Simulation summary

We ran r²SCAN+rVV10 with HSE06 band edges on F on Te's site in tetradymite-type Bi2Te2Se in R-3m (in the growth that favours it most) and found that its energy of formation for net charge +1 with the electron chemical potential at the VBM is 0.39 eV and its energy of formation for net charge 0 with the electron chemical potential at the VBM is 1.10 eV.